Simulation summary

- LaAsTe (space group P4/nmm): GGA-PBEsol formation energy -1.25 eV/atom
- LiBiCl$_{6}$ (space group P312): DFT-LDA formation energy -0.99 eV/atom
- TaAl (space group P21/m): MS-B86bl formation energy -0.23 eV/atom [expt.: TaAl (phase not stated): formation enthalpy = -19.2 kcal/mol, or -0.416 eV/atom (298 K)]
- In$_{5}$P$_{3}$AsSb (space group R3m): r2SCAN+D4 formation energy -0.30 eV/atom
- ScNiPdIn (space group F$\bar{4}$3m): MACE-MPA-0 (machine-learned potential) formation energy -0.61 eV/atom
- Ir5GaAl4 (space group P4/mmm): HSE (remark: doubtful: it includes the strain energy of another functional's geometry) formation energy -1.04 eV/atom
- PrIrPt (space group Imma): GGA-PBEsol formation energy -0.87 eV/atom
- BaNbP$_{2}$O$_{8}$ (space group C2/m): DFT-LDA (remark: doubtful: it includes the strain energy of another functional's geometry) formation energy -2.92 eV/atom
- In$_{5}$NAs$_{3}$Sb (space group R3m): GGA-PBEsol formation energy 0.04 eV/atom
- Sr$_{2}$Al$_{7}$GaS$_{14}$ (space group P1): optPBE-vdW (remark: doubtful: it includes the strain energy of another functional's geometry) formation energy -1.41 eV/atom
- W$_{2}$Ge$_{3}$ (space group I4/mmm): PET-OMat-S (machine-learned potential) formation energy 0.25 eV/atom
- Hf$_{5}$Ga$_{2}$C$_{3}$ (space group R$\bar{3}$m): r2SCAN+SOC (remark: doubtful: it includes the strain energy of another functional's geometry) formation energy -0.95 eV/atom